Calculated properties

Task: estimate the rev-vdW-DF2 result for SiHCl3 adsorbed on Ru/Si-terminated CsCl-type RuSi(110) precovered with 16.5 Ru per nm² (0.97 nm² cell) (remark: the program warned about an electronic state; an adsorbed state may be short-lived; it may split as it lands).
Answer: shortest bond from adsorbate Cl to surface Ru 2.50 Å, longest Cl-Si bond length within the adsorbate 2.08 Å and Si-H bond length within the adsorbate 1.48 Å